DFT results

Crystal; Space group; System; Theory; Distance between As and its 6 nearest Mg neighbours [Å]; As–Mg stretching force constant for the 6 nearest Mg neighbors [eV/Å²]
MgO; Fm-3m; As on O's site, charge +1, 2 unpaired electrons; DFT (PBEsol); 2.33; 9.6